Calculated properties

fluorinated monoclinic HfO2(-111) surface at a F coverage of 18.3 nm⁻², ligand transfer F* + SiF2Cl2 → Cl* + SiF3Cl, which hands Cl to a top Hf atom (originally bonded to 5 F and 3 O), 1.31 nm² slab cell / rev-vdW-DF2//r2SCAN+rVV10 (remark: r2SCAN+rVV10 missed its lab check on barriers; the barrier may be largely the molecule's release from another site; the starting site has a lower form; the surface is metastable, as it has a lower form) / activation barrier relative to the adsorbed state 1.05 eV / TS energy relative to separated reactants 0.70 eV / reverse barrier from the adsorbed products 0.56 eV
Ga2O3 glass, reaction Ga-O + H2 → Ga-H + H-O of one molecule with one Ga-O bond, for cleavage of one 1.79 Å bond selected for a low transition-state energy, where the attacked Ga has 4 O neighbors and the departing O has 2 Ga neighbors, with an Ga–O–Ga angle of 103° / r2SCAN on r2SCAN+rVV10 geometries (remark: barely checked against measurements; a learned potential made the glass; other bonds change too; probably about 0.2 eV too low, to judge by coupled cluster on molecules; the search is unsure in glasses with a metal; reducing the cations instead may be far more favourable) / E_act with respect to the molecule's most favorable state next to the bond 0.28 eV
clean germanium (001) surface with a 2×1 reconstruction, reaction Si4H10(g) → Si2H5* + Si2H5* (dissociative adsorption; the two halves go to facing atoms of two dimer rows) at whichever two nearby dimer atoms give the lowest path (bare Ge and bare Ge), in-plane supercell area 2.56 nm² / rev-vdW-DF2//r2SCAN+rVV10 (remark: r2SCAN+rVV10 missed its lab check on barriers; a lower path may exist) / activation barrier relative to the adsorbed state 0.90 eV / transition state energy with respect to the isolated reactants 0.16 eV / Ea,rev 1.63 eV / effective energy barrier (largest climb from any state to any later state on the path) 0.90 eV
α-cristobalite SiO2(101) with 4.9 single silanols per nm², reaction O-VOCl2* + H2O → O-VCl2(OH)2* (addition across a double bond; following O-H* + VOCl3 → O-VOCl2* + HCl; the grafted V is bonded to one O of the surface), 1.63 nm² cell / rev-vdW-DF2//r2SCAN+rVV10 (remark: not checked against measurements) / activation barrier relative to the adsorbed state 1.09 eV / transition state energy with respect to the isolated reactants 0.40 eV / Ea,rev 0.03 eV
pristine (10-10) facet of hexagonal wurtzite ZnO, etch step *ZnF + HF(g) → *ZnF-F + H (on 1 O), where F is shared with Zn (HF splitting its H-F bond; once the site has reacted with 1 HF), A_cell = 1.34 nm² / r2SCAN+rVV10 (remark: not checked against measurements; a barrierless path may exist; a higher saddle may lie on the way; a lower path may exist) / activation barrier relative to the adsorbed reactants 0.67 eV / barrier height relative to the separated reactants -0.50 eV / Ea,rev 0.66 eV
(0001)-oriented α-Al2O3 with a hydroxylated surface, 15.3 bridge-bonded OH per nm², reaction O-H* + FeCp2 → O-Fe(C5H5)* + CpH (first ligand exchange), in-plane supercell area 1.37 nm² / r2SCAN+rVV10 (remark: this method missed its lab check on barriers; a spin crossing wasn't calculated; its electronic state is in doubt) / activation barrier relative to the adsorbed state 3.59 eV / transition state energy with respect to the isolated reactants 2.82 eV / reverse barrier from the adsorbed products 1.47 eV / maximum uphill energy along the full pathway through desorption, from any state to any later one 3.59 eV
pristine monoclinic ZrO2(001), etch step CH3Cl(g) → CH3 (on 1 O) + Cl (on 2 Zr) (CH3Cl breaking its C-Cl bond), 1.07 nm² slab cell / RPBE//r2SCAN+rVV10 (remark: not checked against measurements; the surface is metastable, as it has a lower form) / activation barrier relative to the adsorbed state 1.84 eV / TS energy relative to separated reactants 1.79 eV / reverse reaction barrier 2.62 eV
otherwise H-passivated Si(001)-(2 × 1) surface, reaction GeH3SiH3(g) → GeH3* + SiH3* (dissociative adsorption) at the two atoms of one dimer (bare Si and bare Si), A_cell = 2.36 nm² / HSE06-D3(BJ)//r2SCAN+rVV10 (remark: r2SCAN+rVV10 missed its lab check on barriers; a lower path may exist) / energy barrier relative to the adsorbed reactants 0.93 eV / ETS relative to the separated reactants 0.22 eV / Ea,rev 3.13 eV / overall Ea (max. rise from any state to a later state) 0.93 eV
(100) surface of Si0.5Ge0.5 in the 2×1 reconstruction with one H at each end of every dimer, etch step (*Ge)2(*SiH)Ge• + NF3(g) → (*Ge)2(*SiH)GeF + NF2(g) (the dangling bond taking F from NF3), A_cell = 1.22 nm² / RPBE//r2SCAN+rVV10 (remark: r2SCAN+rVV10 missed its lab check on barriers; one random arrangement of the alloy; semilocal DFT tends to lower or remove radicals' barriers) / activation barrier relative to the adsorbed reactants 0.06 eV / barrier height relative to the separated reactants 0.17 eV / reverse barrier from the adsorbed products 2.11 eV / largest forward energy span between any two states of the reaction profile, including desorption 0.17 eV
hydroxylated rutile SnO2(110), with 4.7 terminal OH and 4.7 bridging OH per nm², reaction O-H* + TiCl4 → O-TiCl3* + HCl (first ligand exchange), 1.29 nm² cell / r2SCAN+rVV10 (remark: this method missed its lab check on barriers; sensitive to the slab's thickness; the saddle may be that of another motion) / ΔE‡ (from an intermediate) 0.92 eV / transition state energy with respect to the isolated reactants -0.38 eV / reverse activation barrier with an intermediate as starting state 0.57 eV
monolayer MoS2, with one top S in 16 missing, reaction TiCl4 → TiCl3* + Cl* (dissociative adsorption), 1.40 nm² cell / HSE06-D3(BJ)//r2SCAN+rVV10 (remark: r2SCAN+rVV10 missed its lab check on barriers; a spin crossing wasn't calculated; the saddle may be that of another motion) / activation barrier relative to the adsorbed state 0.53 eV / transition state energy with respect to the isolated reactants -0.26 eV / effective energy barrier (largest climb from any state to any later state on the path) 0.53 eV
pristine Al(111) surface, reaction MoOCl4 → MoOCl3* + Cl* (dissociative adsorption), in-plane supercell area 1.10 nm² / r2SCAN+rVV10 (remark: this method missed its lab check on barriers; a lower path may exist; a structure isn't fully relaxed; the saddle may be that of another motion) / activation barrier relative to the adsorbed state 0.04 eV / transition state energy with respect to the isolated reactants -3.30 eV / Ea,rev 0.22 eV
β-Si3N4(10-10) with NH2 and NH coverages of 4.5 and 4.5 nm⁻², etch step (*N)Si(OH)3 + H2O(g) + H2O(g) → *NH + H2O(g) + Si(OH)4(g) (H2O breaking the last Si-N back bond, with a second H2O as the proton's relay; once the site has reacted with 2 H2O; the site also has a dative bond to *NH2), A_cell = 1.32 nm² / HSE06-D3(BJ)//r2SCAN+rVV10 with a CCSD(T) cluster correction (remark: r2SCAN+rVV10 missed its lab check on barriers; a barrierless path may exist; a higher saddle may lie on the way; a lower path may exist) / activation barrier relative to the adsorbed reactants 1.45 eV / barrier height relative to the separated reactants 0.18 eV / back-reaction barrier from an intermediate 2.12 eV / largest forward energy span between any two states of the reaction profile, including desorption 1.78 eV
a-Si:H (10% H, H12Si108 cell), reaction Si-Si + H2S → Si-SH + H-Si of one molecule with one Si-Si bond, at one representative 2.36 Å bond, attacked Si coordinated to 4 Si, leaving Si coordinated to 4 Si at 88°, 102° and 111° to that bond / rev-vdW-DF2 on r2SCAN+rVV10 geometries (remark: barely checked against measurements; a learned potential made the glass; other bonds change too; probably about 0.2 eV too low, to judge by coupled cluster on molecules; includes the molecule's move from another atom, where it may react more easily) / E_act with respect to the molecule's most favorable state next to the bond 0.37 eV
amorphous Si30B8O72 (borosilicate glass, 4 B : 15 Si), reaction Si-O + NH3 → Si-NH2 + H-O of one molecule with one Si-O bond, for the bond with the lowest-energy transition state found / r2SCAN on r2SCAN+rVV10 geometries (remark: barely checked against measurements; the glass is a bond-switching model; probably about 0.2 eV too low, to judge by coupled cluster on molecules) / E_act with respect to the molecule's most favorable state next to the bond 0.57 eV
TiN(100) at zero adsorbate coverage, etch step O3(g) → O (on 1 Ti) + O2 (on 2 Ti) (O3 breaking its O-O bond), 1.16 nm² slab cell / rev-vdW-DF2//r2SCAN+rVV10 (remark: not checked against measurements) / activation barrier relative to the adsorbed state 0.00 eV / TS energy relative to separated reactants -4.35 eV / reverse reaction barrier 2.77 eV
H-saturated 4H-SiC(0001), reaction SiH4(g) + H* → SiH3* + H2(g) (exchange with a surface group; the molecule's Si atom gives one of its own H atoms to the leaving group, and takes the surface's) at a surface Si atom, in-plane supercell area 0.98 nm² / r2SCAN+rVV10 (remark: not checked against measurements) / activation barrier relative to the adsorbed state 2.37 eV / transition state energy with respect to the isolated reactants 2.24 eV / maximum uphill energy along the full pathway through desorption, from any state to any later one 2.37 eV